Simulation summary

[r²SCAN] Rb₂BaOsO₆ in Fm-3m: volumetric mass density = 5.59 g/cc, cohesive energy per atom = 4.66 eV per atom
[r2SCAN+U] Fe₄O₅ in Cmcm: volumetric mass density = 5.55 g/cc, energy relative to competing phases = 67 meV per atom
[r²SCAN] WN₂ in P6₃/mmc: volumetric mass density = 12.33 g/cc, energy relative to competing phases = 107 meV per atom, cohesive energy per atom = 6.21 eV per atom [experiment: WN2 (hexagonal): density = 7700 kg/m³, or 7.7 g/cm³]
[r2SCAN+rVV10] LiNbO3-type MnTiO₃: volumetric mass density = 4.75 g/cc, energy relative to competing phases = 35 meV per atom, cohesive energy per atom = 6.23 eV per atom [experiment: density = 4.68 g/cm³ (LiNbO3 structure (MnTiO3-II))]
[r2SCAN+U] BeMnSiO₄ in Pc: volumetric mass density = 3.41 g/cc
[r2SCAN+U] MgVO2 in I41/amd: volumetric mass density = 4.58 g/cc, energy relative to competing phases = 9 meV per atom
[r2SCAN+U] KBaCo₂O₄ in I-4: volumetric mass density = 4.93 g/cc, energy relative to competing phases = 33 meV per atom
[r²SCAN] RbTlIn₂S₄ in P4/mcc: volumetric mass density = 5.00 g/cc, energy relative to competing phases = 30 meV per atom, cohesive energy per atom = 3.34 eV per atom